Calculated properties

crystal & space group & case & method & lowest optical phonon frequency at Γ (imaginary shown as negative) [cm⁻¹] & one-third of the trace of the high-frequency dielectric tensor & static refractive index n(0) averaged over directions \\
\hline
HgZn$_{4}$S$_{5}$ & I-4 & (001) plane strained biaxially by -0.8% & r²SCAN & 55.08 & 5.964 & 2.442 \\